- Ag2InF5 in Immm: optPBE-vdW volume 15.8 Å³/atom
- CdSiN2 in I-42d, -1.5% biaxial strain in the (001) plane: r2SCAN volume 11.7 Å³/atom
- WSSe in R3m, at 4 GPa: r²SCAN+rVV10 volume 18.1 Å³/atom
- AlB3N4 in P-4m2, at 12 GPa: r2SCAN volume 6.7 Å³/atom
- Mg3CdTeS3 in R3m, +1% uniaxial strain along [11-20]: PET-OMat-S (machine-learned potential) volume 26.4 Å³/atom
- Ni5Al3 in Cmmm, +1% biaxial strain in the (010) plane: OFR2 volume 11.4 Å³/atom
- CdBeSSe in Pmn21, +0.8% biaxial strain in the (001) plane: r2SCAN volume 21.1 Å³/atom
- Ba4PI5 in C2/m: PET-OMat-S (machine-learned potential) volume 50.1 Å³/atom
- TaIrNi in P63/mmc: HSE06 volume 13.8 Å³/atom
- SrIn2I4 in C2/m: TM volume 41.1 Å³/atom
- ScAl2N3 in I-4m2, -1.5% uniaxial strain along [100]: r2SCAN volume 11.6 Å³/atom
- Ti3In in Pm-3m: HISS volume 17.8 Å³/atom